CCSD(T)//ωB97X-D3(BJ) run on gas-phase dissociative electron attachment e⁻ + SnH2(OMe2) → SnH(OMe2)⁻ (as loosely held pieces) + H (remark: not checked against measurements) finished: minimum energy thermochemically required for the reaction at 0 K = 1.88 eV